Calculated properties

According to r2SCAN, CSi7 [Pmm2] has a min. optical phonon freq. at Γ (imag. as negative) of 139.4 cm⁻¹. At the r2SCAN level, trigonal Al₃B₃As₄Sb₂ [P3m1, no. 156] ((0001) biaxial strain, ε_∥ = +1.5%, ε_⊥ = 0) shows a min. optical phonon freq. at Γ (imag. as negative) of 44.70 cm⁻¹. At the r2SCAN+D3(BJ) level, monoclinic Sc₂SSeTe [P2₁/m, no. 11] shows a min. optical phonon freq. at Γ (imag. as negative) of 61.16 cm⁻¹. At the PET-OMAD-S+D3(BJ) (machine-learned potential) level, Ga3AlAs4 [R3m] (on the lattice of Ga3AlP4) shows a min. optical phonon freq. at Γ (imag. as negative) of 26.78 cm⁻¹. According to AM05, stannite Cu₂HgGeS₄ (+3.38% [001]/[110] shear strain) has a min. optical phonon freq. at Γ (imag. as negative) of 37.99 cm⁻¹. At the r2SCAN level, cubic InAl₃As₄ [P4̄3m, no. 215] (uniaxial strain ∥ [001]: +0.8%) shows a min. optical phonon freq. at Γ (imag. as negative) of 75.82 cm⁻¹, an isotropic average of the lattice thermal conductivity tensor at 300 K of 30.93 W m⁻¹ K⁻¹, a κ_L perpendicular to c at 300 K of 30.86 W m⁻¹ K⁻¹, a lattice thermal conductivity κ_L along c at 300 K of 31.08 W m⁻¹ K⁻¹ and an isotopically pure lattice thermal conductivity κ_pure at 300 K, averaged over x, y and z of 31.02 W m⁻¹ K⁻¹. At the SevenNet-l3i5 (machine-learned potential) level, orthorhombic TiCuAl₄ [Amm2, no. 38] shows a min. optical phonon freq. at Γ (imag. as negative) of 77.86 cm⁻¹. At the PBEsol+D4 level, elpasolite Cs₂NaInCl₆ shows a min. optical phonon freq. at Γ (imag. as negative) of 23.24 cm⁻¹. According to PBEsol, chalcopyrite ZnSnSb₂ (uniaxial strain ∥ [110]: -2%) has a min. optical phonon freq. at Γ (imag. as negative) of 42.19 cm⁻¹. According to PBEsol, HfZnNi [I4mm] has a min. optical phonon freq. at Γ (imag. as negative) of 135.2 cm⁻¹. At the r2SCAN+D3(BJ) level, trigonal BeS [P3̄m1, no. 164] shows a min. optical phonon freq. at Γ (imag. as negative) of 171.2 cm⁻¹, an isotropic average of the lattice thermal conductivity tensor at 300 K of 68.27 W m⁻¹ K⁻¹, a κ_L perpendicular to c at 300 K of 100.5 W m⁻¹ K⁻¹ and an isotopically pure lattice thermal conductivity κ_pure at 300 K, averaged over x, y and z of 70.00 W m⁻¹ K⁻¹. According to PBEsol, Zr3Ti3C4 [C2] has a min. optical phonon freq. at Γ (imag. as negative) of 157.5 cm⁻¹, an electron-phonon interaction constant lambda of 0.436 and an average distance an electron travels between collisions at 300 K of 2.991 nm. At the EAM (force field) level, orthorhombic TiMo₂Pt [Ama2, no. 40] shows a min. optical phonon freq. at Γ (imag. as negative) of 83.18 cm⁻¹. According to r2SCAN, rhombohedral CdInSbS [R3m, no. 160] has a min. optical phonon freq. at Γ (imag. as negative) of 37.02 cm⁻¹. According to PBEsol, orthorhombic Cs₂HgClBr₃ [Immm, no. 71] (biaxially strained by +1% in the (100) plane) has a min. optical phonon freq. at Γ (imag. as negative) of 27.42 cm⁻¹, an average high-frequency dielectric constant of 3.768 and a directionally averaged long-wavelength refractive index of 1.941. According to PBEsol, orthorhombic La₂InSi [Amm2, no. 38] has a min. optical phonon freq. at Γ (imag. as negative) of 80.08 cm⁻¹, an electron-phonon interaction constant lambda of 0.529 and an average distance an electron travels between collisions at 300 K of 2.379 nm.